Simulation summary

## Li2MgPbS4 (I-4)
PET-MAD-S 1.6 (machine-learned potential) results
formation energy: -1.09 eV per atom

## AgAsSeS (R3m)
HSE06 results
formation energy: -0.05 eV per atom

## CsRhSe2 (R-3m, #166)
r2SCAN results
formation energy: -0.82 eV per atom

## Ti2RuNi2Ag5 (P4/mmm, #123)
HSE06 results
remark: doubtful: it includes the strain energy of another functional's geometry
formation energy: 0.23 eV per atom